Computed values

* F-43m GaSb(100) on P4/nmm LaCuOS(001): r2SCAN+rVV10 work of separation 1.08 J/m2, closest atomic contact across the interface 2.25 Å, interface dipole potential -0.621 eV
* InBi(001)/Si$_3$Ge(110) [diamond structure (100)] interface: r2SCAN+rVV10 closest atomic contact across the interface 2.61 Å
* Nb$_3$Au(100)/Pd$_4$S(001) interface: r2SCAN+rVV10 work of separation 4.89 J/m2, closest atomic contact across the interface 2.50 Å, work function of Nb$_3$Au minus that of Pd$_4$S -0.968 eV
* 1L-ZrNBr/1L-In2Se3-oct: r2SCAN+rVV10 with HSE06 band edges conduction band discontinuity ΔE$_c$ (positive if higher in ZrNBr) 0.960 eV
* Ta(110)/BaZnOS(010) interface: r2SCAN+rVV10 closest atomic contact across the interface 2.42 Å, interface dipole potential 1.66 eV
* tetragonal CaNi$_2$P$_2$ (space group I4/mmm): r2SCAN bulk modulus B$_0$ 125 GPa
* SrZn$_2$As$_2$(0001) on InTaO$_4$(010): r2SCAN+rVV10 with HSE06 band edges valence band discontinuity ΔE$_v$ (positive if higher in SrZn$_2$As$_2$) 3.56 eV, conduction band discontinuity ΔE$_c$ (positive if higher in SrZn$_2$As$_2$) -0.715 eV
* ZnTiO$_3$(10$\bar{1}$4)/GdAlO$_3$(100) interface: r2SCAN+rVV10 work of separation 2.13 J/m2, closest atomic contact across the interface 1.93 Å, interface dipole potential 0.207 eV
* NdGa$_2$(0001)/SiO$_2$(101) [I$\bar{4}$2d] Schottky contact, fit 3: r2SCAN+rVV10 with HSE06 band edges (remark: this method failed a lab check: a barrier's change between two metals on one substrate; 4f levels left out) n-type Schottky barrier height 1.81 eV, p-type Schottky barrier height 6.02 eV
* I4/mcm Hf2Si(101) on Pnma Sb2Se3(101): r2SCAN+rVV10 with HSE06 band edges (remark: this method failed a lab check: a barrier's change between two metals on one substrate) n-type Schottky barrier height 0.868 eV, p-type Schottky barrier height 0.473 eV
* TaO$_2$(100)/LaBO$_3$(011) interface, fit 2: r2SCAN+rVV10 closest atomic contact across the interface 2.60 Å, interface dipole potential 0.359 eV
* Cu$_2$CdSiSe$_4$(110)/Ag$_3$PS$_4$(110) interface: r2SCAN+rVV10 work of separation 0.720 J/m2, closest atomic contact across the interface 2.24 Å, interface dipole potential 0.0716 eV
* Pm-3m CsPbF3(110) on P3221 SiO2(01-11): r2SCAN+rVV10 with HSE06 band edges valence band discontinuity ΔE$_v$ (positive if higher in CsPbF$_3$) 3.50 eV, conduction band discontinuity ΔE$_c$ (positive if higher in CsPbF$_3$) -1.61 eV
* SiC$_2$N$_4$(110)/Sc$_2$S$_3$(001) interface: r2SCAN+rVV10 work of separation 0.733 J/m2, closest atomic contact across the interface 2.05 Å, interface dipole potential 1.05 eV
* Xe(100)/BaAgP(10$\bar{1}$0) interface: r2SCAN+rVV10 work of separation 0.158 J/m2, closest atomic contact across the interface 3.42 Å, interface dipole potential -0.546 eV
* Ga$_4$GeO$_8$(20$\bar{1}$) on MgTe(10$\bar{1}$0), fit 2: r2SCAN+rVV10 with HSE06 band edges valence band discontinuity ΔE$_v$ (positive if higher in Ga$_4$GeO$_8$) -3.00 eV, conduction band discontinuity ΔE$_c$ (positive if higher in Ga$_4$GeO$_8$) -1.86 eV